Calculated properties

With r2SCAN+rVV10, we obtain for a film of Mg (0001) on Sr-ended SrHfO3 (010) (remark: this method failed a lab check: a work of adhesion's change between two substrates) an interfacial work of separation of 0.74 J/m^2, a Wad (capped at 2γ_metal) of 0.74 J/m^2 and a wetting angle of 83 °.